Calculations on an O atom (bonded to 2 In and 1 Ga; 3.45 Å from the defect) at interstitial H (charge -1; as a hydroxyl; nearest metals In at 2.6 Å, Zn at 2.6 Å, Ga at 2.7 Å, In at 2.7 Å and In at 2.7 Å) in InGaZnO4 with an amorphous structure with r²SCAN (remark: such values missed their lab check; a learned potential made the glass; metals trap two of the electrons, and in HSE06 such forms are almost never as stable as charge +1) yield a quadrupole coupling C_Q of ¹⁷O of 6.04 MHz and a field-gradient asymmetry η of 0.46.
Calculations on a W atom (in C5O5W; bonded to 5 C and O, and to 3 Rh of the surface) of the adsorbed product of the step W(CO)5* → W(CO)4* + CO* (earlier: W(CO)6 dissociates at its bond to CO) on adsorbate-free Rh(111) (coverage = 1.01/nm2) with r2SCAN+rVV10 (remark: the product may have lower forms) yield a shortest bond length W-C of 2.00 Å, a longest bond length W-C of 2.71 Å, a bond length W-O of 2.32 Å, a shortest bond length W-Rh (to the surface) of 2.61 Å, a longest bond length W-Rh (to the surface) of 2.77 Å and a height above the adsorbate-free surface's top heavy atom of 2.2 Å.
With ωB97M-V//r2SCAN+rVV10, we obtain for EtOH adsorbed on amorphous HfO2 with 6.7 OH per nm² (undissociated, 0.84 molecules/nm²) (remark: not checked against measurements; one small patch, and a learned potential made the glass) an adsorption energy (negative if bound) of -1.17 eV.
Calculations on an O vacancy in amorphous In-Ga oxide (In:Ga = 1:5) (32 sampled sites that can trap electrons, Fermi level at the conduction band minimum) with DD-PBE0 (remark: a learned potential made the glass; not checked against measurements) yield a share of sites whose stable charge is 0 of 100 %.